ωB97M-V//ωB97X-D3(BJ) gives the gas-phase dissociation SbH2(NEtMe)⁻ → SbH2⁻ + NEtMe (remark: not checked against measurements; the ion is at best metastable) a fragmentation energy at 0 K of 0.41 eV.

r²SCAN+rVV10 gives pseudomorphic Fe on Au(111) (remark: this method missed its lab check on wetting) a ΔEf (ML 1) per atom vs. unstrained bulk metal, negative for wetting of 1.03 eV, a film growth energy per atom for monolayer 2, referenced to the relaxed bulk metal of -0.04 eV, a film growth energy per atom for monolayer 3, referenced to the relaxed bulk metal of 0.33 eV, a difference in surface energy between the 1 ML-covered and clean substrate, film atoms referenced to the bulk metal of 2.27 J m⁻², an Eb(1 ML) = (E_slab + N E_atom − EML/slab)/N of 3.85 eV and an overlayer-to-subsurface energy difference per atom, E_sub − E_surf, for the first ML capped by one substrate layer of -0.65 eV.